First-principles data

Q: What does rev-vdW-DF2 give for the surface reaction SiHN(CH<sub>3</sub>)<sub>2</sub>* → SiN(CH<sub>3</sub>)<sub>2</sub>* + H* on the Si-terminated PtSi(011) surface (axes b < a < c) (remark: not checked against measurements)?
A: The ΔE<sub>r</sub> (each adsorbed species calculated separately) is -0.17 eV.

Q: What does optB88-vdW//rev-vdW-DF2 give for bond cleavage in CH<sub>2</sub>NCH* yielding CH<sub>2</sub>NC* and H* on the Mo/N-terminated (001) facet of β-phase Mo<sub>2</sub>N (remark: not checked against measurements; the program warned about an electronic state)?
A: The ΔE<sub>r</sub> (each adsorbed species calculated separately) is 0.22 eV.